First-principles data

We ran transition-state theory on rev-vdW-DF2//r²SCAN+rVV10 on the reaction H2 → H* + H* (dissociative adsorption) on bare wurtzite ZnO(10-10) (lateral cell size 1.34 nm²) (remark: r2SCAN+rVV10 missed its lab check on barriers) and found that its base-10 logarithm of the forward reaction rate (s⁻¹ per vacant site) for the gaseous reactant at 1 Torr and 100 °C is 2.8, its base-10 logarithm of the forward reaction rate (s⁻¹ per vacant site) for the gaseous reactant at 1 Torr and 200 °C is 2.9, its base-10 logarithm of the forward reaction rate (s⁻¹ per vacant site) for the gaseous reactant at 1 Torr and 300 °C is 3.0 and its base-10 logarithm of the forward reaction rate (s⁻¹ per vacant site) for the gaseous reactant at 1 Torr and 400 °C is 3.0.

When Al(OH)$_2$(H$_2$O)–NH$_2$ + H$_3$O⁺(aq) (Al–N acid hydrolysis, AlN cluster model) (microsolvated by 3 additional H2O, c(etchant) = 1 mol/L, bond hydrolysis) is calculated with r²SCAN-D4/SMD//B3LYP-D4 (remark: this method missed its lab check; the metal has fewer neighbors than in many solids, so may react far more easily than its film; the metal may hold too few waters; ωB97M-V's barriers on metals are below measured ones), the Gibbs energy of activation at 25 °C taken as the largest increase from the reactants or any preceding minimum is 38.9 kJ mol⁻¹ and the log10 of the per-bond transition state theory rate in s⁻¹ at 25 °C in 1 M etchant is 6.0.

When a Ga atom (bonded to 4 O; 3.91 Å from the defect) at an O vacancy holding one H (charge -1; as H on metal; the missing O was bonded to 3 Ga and 1 Zn; nearest metals Ga at 1.6 Å, Ga at 1.7 Å, Ga at 2.3 Å, Zn at 2.6 Å and Ga at 3.4 Å) in a-Ga-Zn-O (cation ratio Ga:Zn = 5:1) is calculated with LAK on r²SCAN geometries (remark: such values missed their lab check; a learned potential made the glass; metals trap two of the electrons), the ⁷¹Ga C_Q is -19.5 MHz.

We ran HSE06-D3(BJ)//r²SCAN+rVV10 on the reaction N2H4(g) → N2H3* + H* (dissociative adsorption; N2H3 goes to the In atom and H to the N atom) at two bonded surface atoms (bare In and bare N) on clean InN (11$\bar{2}$0) facet (lateral cell area of 1.40 nm²) (remark: not checked against measurements) and found that its ΔE$_{ads}$ before reaction (negative if bound) is -1.99 eV, its E$_{rxn}$ (product vs. separated reactants) is -1.27 eV and its energy change from the separated reactants to the product, at the best site located is -2.13 eV.

We ran r2SCAN on Cl$_\text{i}$ diffusion in orthorhombic zirconium disilicide (ZrSi$_2$) (space group Cmcm, orthorhombic) (in its equilibrium configuration Cl kicks out a host Si and occupies its site, at the rate-limiting transition state for 3D diffusion, Cl coordinated by 2 Si and 3 Zr, host Si displaced off-lattice) and found that its net Bader charge of chlorine is -1.04 e and its Cl Bader volume is 15.9 Å^3.

When bismuth diffusion by exchange with a vacancy in cubic scandium trialuminide (Al$_3$Sc) (space group Pm$\bar{3}$m, cubic) (on the Al sublattice, in a pair with one Al vacancy) is calculated with r2SCAN (remark: not checked against measurements), the solute–vacancy binding energy (positive = attractive) is 0.62 eV.

We ran HSE06 on r²SCAN geometries on an O atom (bonded to 1 In and 3 Zn; 3.17 Å from the defect) at an O vacancy holding one H (charge -1; as H on metal; the missing O was bonded to 1 In and 2 Zn; nearest metals Zn at 1.6 Å, Zn at 1.8 Å, In at 1.8 Å, Zn at 2.8 Å and In at 2.9 Å) in In-Ga-Zn oxide (amorphous, 1:1:4 metal atomic ratio) (remark: such values missed their lab check; a learned potential made the glass; metals trap two of the electrons, and in HSE06 such forms are almost never as stable as charge +1) and found that its ¹⁷O quadrupolar coupling constant C_Q is -1.62 MHz.

We ran B3LYP-D4/C-PCM with no outer waters on [Zr(H$_3$SiO$_4$)(OH)$_2$(H$_2$O)$_3$]⁺(aq) (distorted octahedral, singlet, ligand bound by 1 O, protonated at O ×3; ligand, in any protonation state: silicate) and found that its highest harmonic frequency is 3845 cm⁻¹.

When the aqueous cleavage of the Si-Ge bond of SiH2(GeH3)-GeH3 (a cluster model of SiGe) by F⁻ with NH4⁺ (3 further explicit waters, etchant at 1 mol/L, its parts already together, associative path) is calculated with ωB97M-V/SMD//B3LYP-D4 (remark: this method missed its lab check), the electronic energy ΔE of the prereaction complex referenced to the free reactants is -27.0 kJ mol⁻¹, the ΔE$_{elec}$ of TS1 (Si-F formation) vs. separated reactants is 8.7 kJ mol⁻¹, the E$_{el}$(INT1, adduct) − E$_{el}$(separated reactants) is -11.9 kJ mol⁻¹, the electronic energy ΔE of intermediate 2 (after bond scission, with a new group bound to the centre) referenced to the free reactants is 12.7 kJ mol⁻¹, the relative electronic energy of intermediate 3 (bond cleaved, new group bound to the central atom) vs. separated reactants is 12.8 kJ mol⁻¹ and the ΔE$_{elec}$ of hydrogen-transfer TS4 relative to infinitely separated reactants is 38.4 kJ mol⁻¹.

We ran RPBE ΔSCF on r²SCAN+rVV10 geometries on a Cl atom (bonded to W, and to 2 Mo of the surface) of intact adsorbed WCl5 on Mo(110) with one threefold-site O atom per two top-layer Mo atoms (2×1 periodicity) (θ = 0.89 nm⁻²) (remark: not checked against measurements; partly dissociated, with a bond stretched by over 18%; at best metastable, as a reacted form is lower) and found that its ΔBE(Cl 2p3/2) vs. Cl bonded to H in HCl(g) (adsorbate-free surface work function Φ added) is -3.75 eV.

When an O atom (bonded to 2 In and 1 Zn; to 2 In and 2 Zn without the defect; 1.55 Å from the defect) at interstitial H (charge +1; as a hydroxyl; nearest metals Zn at 2.3 Å, Zn at 2.4 Å, Zn at 2.5 Å, Zn at 2.6 Å and Zn at 3.1 Å) in a-In-Zn-O (cation ratio In:Zn = 1:5) is calculated with r2SCAN (remark: not checked against measurements; a learned potential made the glass; without the cell's charged background, about 0.2 eV higher per unit of positive charge; with the core hole its sign may differ), the initial-state contribution to the O 1s binding energy shift from the average over O atoms in the defect-free film is 0.14 eV and the O 1s BE shift (initial state only, same atom, defective minus pristine) is 0.07 eV.

When N on O's site next to a vacancy of Zn in InGaZnO4 (space group P2/m) (with its cations ordered, on the O site with 2 Ga + 2 Zn neighbours at a mean 1.99 Å, net spin 1 μB at charge +2 and 2 μB at charge +1, in a metastable form at charge +2) is calculated with HISS (remark: the same atoms are lower as another defect), the configuration-coordinate difference ΔQ between the q = +2 and q = +1 equilibrium geometries is 5.68 amu^½ Å and the largest single-atom relaxation between charge states +2 and +1 is 0.53 Å.